calcium lanthanum niobium oxide (Ca2LaNbO6) [I4/m] by MACE-MPA-0 (machine-learned potential) -> E_f -3.04 eV/atom
intermetallic BaLaCd2Sn2 [P-3m1] by r²SCAN (remark: doubtful: it relaxed to a cell whose proportions differ from the given one's by over 8%) -> ρλ figure of merit for c-axis transport 172.2 10⁻¹⁶ Ω m²
CdPb4STe4 [R3m] by PET-OMat-S (machine-learned potential) -> softest optical mode frequency at q = 0 (negative if unstable) 20.72 cm-1
lead chloride (PbCl2) [P21/m], +1.5% isotropic strain within the (100) plane by HSE06+BSE -> binding energy of the first direct exciton 0.602 eV, BSE refractive index at 589 nm 2.366; vs expt.: unstrained PbCl2 (cotunnite, Pnma): refractive index 2.199 (at 589 nm)
molybdenum tungsten sulfide (Mo3WS12) [P4] by r2SCAN+D3(BJ) -> E_f -0.52 eV/atom
intermetallic Mg4LaAg [P4/mmm] by HSE (remark: doubtful) -> average DOS within approximately ±0.2 eV of the Fermi level 0.453 states/eV per atom
yttrium nickel silicide (YNi2Si2) [I4/mmm], +1% isotropic strain within the (110) plane by r²SCAN (remark: without LO-TO splitting) -> top zone-centre optical mode 369 cm-1
MgRb2GeTe4 [I-42m] by GGA-PBEsol (remark: without LO-TO splitting) -> top zone-centre optical mode 261 cm-1
GaLaOSe2 [Pca21] by HSE -> length of lattice vector a 5.976 Å, length of lattice vector b 12.38 Å, c-axis lattice parameter 5.955 Å, theoretical density 5.768 g/cc, mean distance to the closest neighbouring atom 2.374 Å
Pt2ZrSSe5 [P3m1] by r2SCAN+D3(BJ) -> E_f -0.82 eV/atom
iron nickel nitride (Fe7NiN2) [I4/mmm] by GGA-PBEsol -> bulk modulus B0 178 GPa
Cs4NaNBr2 [R-3m] by TASK -> calculated energy gap 0.77 eV
Zn3Cd2SSe4 [R3m] by r2SCAN+rVV10 -> E_f -0.80 eV/atom
Al5C3N [P63mc], +3% biaxial strain in the (10-10) plane, other dimensions held by evGW0@r2SCAN -> calculated smallest direct gap 2.534 eV
In7N3As3Sb [Imm2] by GGA-PBEsol -> average DOS within approximately ±0.4 eV of the Fermi level 0.167 states/eV per atom
BAl2P2Sb [P3m1] by GGA-PBEsol -> volume per atom 19.8 Å3/atom